Simulation summary

With BLYP, we obtain for hexagonal Mo₂SnC (space group P6̄m2) (on the lattice of Mo2GaC) a calculated band-gap energy of 0.00 eV.
Calculations on trigonal Pb₅CdS₆ (space group P3̄m1) with GLLB-SC (remark: doubtful) yield an electron effective mass of 0.31 m_e.
Calculations on orthorhombic Zr₂WSi₆ (space group C222) with SevenNet-0 (machine-learned potential) yield a minimum optical phonon frequency ω_min at the Γ point (imaginary modes negative) of 83.03 1/cm.
Calculations on hexagonal NbS₂ (space group P6₃/mmc) (on the lattice of NbSe2) with r²SCAN+D3(BJ) yield a minimum optical phonon frequency ω_min at the Γ point (imaginary modes negative) of 13.81 1/cm.
Calculations on orthorhombic Ca₂AgAuCu₂Si₄ (space group C222) with r²SCAN+D3(BJ) yield a mean atomic volume of 17.2 Å^3/atom.
Calculations on Ti5Ta (space group P-62m) with DFT-r2SCAN yield a density of states N(E) averaged over approximately E_F ± 0.2 eV of 1.347 states/eV per atom.
With DFT-r2SCAN, we obtain for tetragonal HfW₃ (space group P4/mmm) a resistivity ρ at 300 K of 9.2 uOhm cm.
Calculations on hexagonal BaSiTeO₆ (space group P6̄c2) with DFT-r2SCAN yield a static dielectric constant κ of 8.8.
With DFT-PBEsol, we obtain for Li2HgSiS2Se2 (space group Fmm2) (remark: without LO-TO splitting) an ω_max(Γ) of 489 1/cm.
With DFT-HSE06, we obtain for orthorhombic TaNbAsP (space group Pmm2) a calculated band-gap energy of 0.00 eV.
Calculations on In2Ga4NP4As (space group P1) (+1% biaxial strain in the (100) plane) with DFT-HSE06 yield a calculated direct gap E_g,dir of 0.949 eV, a strain energy of 2.023 meV atom⁻¹ and a mean in-plane stress (negative in compression) of 1.562 GPa.
With PBEsol+DMFT, we obtain for ZrRu4Zn2Ge (space group P4/mmm) a maximum PM-phase persistent d-shell moment of 0.170 Bohr magnetons, a largest equal-time local magnetic moment of any d shell of 1.450 Bohr magnetons and a quasi-particle mass in units of the bare band mass of 1.229.
Calculations on rhombohedral LiNbS₃ (space group R3c) with MS-B86bl yield an enthalpy of formation of -0.86 eV per atom.
With rev-vdW-DF2, we obtain for rhombohedral MoSeTe (space group R3m) (+1.5% biaxial strain in the (0001) plane) a strain energy of 5.133 meV atom⁻¹ and a mean in-plane stress (negative in compression) of 2.498 GPa.
With r²SCAN+rVV10, we obtain for AlPSnS (space group P3m1) a directional harmonic mean hole mass ⟨1/m_h*⟩⁻¹ of 0.423 m_e.
Calculations on CdGaAlSe3Te (space group P1) (on the lattice of CdInAlSe3Te) with DFT-r2SCAN yield a static dielectric constant κ of 9.7.
Calculations on trigonal CrCdAlF₆ (space group P312) with DFT-r2SCAN yield a largest on-site spin moment of 2.570 Bohr magnetons.
Calculations on PtSe (space group R3m) with optB88-vdW yield a minimum optical phonon frequency ω_min at the Γ point (imaginary modes negative) of 76.90 1/cm.
Calculations on monoclinic BiSb₃Se₆ (space group Pm) with rVV10 yield a bulk modulus K of 38 GPa.
With GW (G0W0 from r²SCAN), we obtain for rhombohedral LiSbTe₂ (space group R3̄m) a calculated direct gap E_g,dir of 1.281 eV.
With r²SCAN+SOC, we obtain for orthorhombic W₂PtRu (space group Amm2) a mean atomic volume of 15.0 Å^3/atom.
With r²SCAN+rVV10, we obtain for tetragonal Si₃Ge₂Sn (space group I4̄m2) a calculated band-gap energy of 0.33 eV.
With DFT (LDA), we obtain for hexagonal KTe (space group P6₃/mmc) (remark: without LO-TO splitting) an ω_max(Γ) of 172 1/cm.
Calculations on orthorhombic ZnMg₃SeTe₃ (space group Pmm2) with DFT-PBEsol yield a polycrystalline shear wave velocity of 1.859 km/s and a Debye characteristic temperature from elastic data of 199.8 K.